{"compound": "10 µm of 2H-BP, doped to 2e15 cm⁻³", "method": "VASP (mBJ)", "breakdown voltage [V]": 764, "peak field Epk at the breakdown voltage [MV/cm]": 0.965, "E(αn = 10⁴ cm⁻¹) [MV/cm]": 1.18, "electron drift velocity at the onset of breakdown [10⁷ cm/s]": 0.991}
{"compound": "thorium nitride fluoride (ThNF)", "space_group": "R-3m, #166", "method": "r2SCAN+D4", "density ρ [g cm⁻³]": 9.41, "energy relative to competing phases [meV per atom]": -120}
{"compound": "Pb3Mg4TiO12", "space_group": "R3, #146", "method": "G0W0 from r2SCAN", "bandgap calculated with G0W0 [eV]": 2.95}
{"compound": "Rh2ZrTe4", "space_group": "C2/m, #12", "method": "r2SCAN+rVV10", "formation enthalpy [eV/atom]": -0.62}
{"compound": "BaLaGa", "space_group": "Cmcm", "method": "r2SCAN+rVV10", "volume [A^3/atom]": 38.5}
{"compound": "aluminum-doped GeO2 containing 45 mol% SnO2, with a dopant concentration of 10^15.6 cm⁻³, after growth in 10^0 bar of hydrogen at 700 °C and anion share 1 followed by annealing at 700 °C", "method": "VASP (PBEsol with hybrid band edges)", "remark": "hydrogen from H2 or its compound with the anion, whichever gives it the lower chemical potential", "acceptor level measured from the valence-band edge [eV]": 0.632}
{"compound": "SmPd2Au3", "space_group": "C2221", "method": "r²SCAN", "remark": "4f moments left out", "net magnetic moment μ [Bohr magnetons per atom]": 0.00}
{"compound": "Hf7Rh8Hg3Cd2", "space_group": "P4/mmm", "system": "(001) surface", "method": "r2SCAN+rVV10", "surface energy per unit area [J/m²]": 0.57}
{"compound": "TiN/AlN (12 ML)/GaN at a strain of −2.4% with In in channel plane 3", "method": "Our DFT code (PBE)", "remark": "planes in order from the GaN", "two-dimensional carrier density n2D [10¹²/cm²]": 27.2, "average ΦB [eV]": 1.91, "minimum nitride-plane buckling Δz_min [angstrom]": 0.61, "2D electron gas depth [angstrom]": 5.94, "sub-band separation [eV]": 1.18}
{"compound": "YPdAs", "space_group": "P4/nmm", "system": "(111) surface", "method": "r2SCAN+rVV10", "surface energy per unit area [J/m²]": 1.26}
{"compound": "RhBi2", "space_group": "Fm-3m, #225", "method": "GGA-PBE", "net magnetic moment μ [Bohr magnetons per atom]": 0.00}
{"compound": "(010) BeInF3 surface", "space_group": "Pbca, #61", "method": "r2SCAN+rVV10", "surface energy per unit area [J/m²]": 0.31}
{"compound": "LiVO2(OH)2", "space_group": "Fdd2", "method": "r²SCAN", "volume [A^3/atom]": 9.3}
{"compound": "Si: the Si(001) surface with 2 Sn and 2 H added, structure 32de52", "method": "r²SCAN", "E_rel (start = 0) [eV]": -0.73}
{"compound": "(0001) Li4TeI2 surface", "space_group": "R-3m, #166", "method": "r2SCAN+rVV10", "IP [eV]": 6.19}
{"compound": "ZrNF", "space_group": "R-3m", "method": "r2SCAN+D4", "formation enthalpy [eV/atom]": -2.85}
{"compound": "RbIrGe", "space_group": "P4/nmm, #129", "method": "GGA-PBE", "net magnetic moment μ [Bohr magnetons per atom]": 0.00}
{"compound": "LiYZrTe4", "space_group": "P3m1, #156", "method": "r2SCAN+D4", "volume [A^3/atom]": 29.6}
{"compound": "HfO2: monoclinic HfO2 with 1 Si and 2 H added, and 1 Hf and 1 O removed, in charge state −2, structure c757c1", "method": "r²SCAN", "E_rel (start = 0) [eV]": -1.69}
{"compound": "ordered Sr0.75Ca1.25HfO4", "space_group": "C2, #5", "method": "r²SCAN", "density ρ [g cm⁻³]": 5.52, "energy relative to competing phases [meV per atom]": 67, "atomisation energy per atom [eV/atom]": 6.56}
{"compound": "CaCuAs", "space_group": "P4/nmm, #129", "method": "r²SCAN", "net magnetic moment μ [Bohr magnetons per atom]": 0.00}
{"compound": "Y2Rh5B2Sb", "space_group": "P4/mbm, #127", "method": "GGA-PBEsol", "calculated bandgap [eV]": 0.00}
{"compound": "Zn3Be2Te5", "space_group": "C2, #5", "method": "r²SCAN", "CBM effective mass [mₑ]": 0.39}
{"compound": "(11-20) TlV6S8 surface", "space_group": "P-3, #147", "method": "learned potential, on a structure that it relaxed and DFT didn't", "hydrogen adsorption energy predicted by a machine-learning interatomic potential on a structure optimised by the potential rather than by DFT [eV]": -0.35}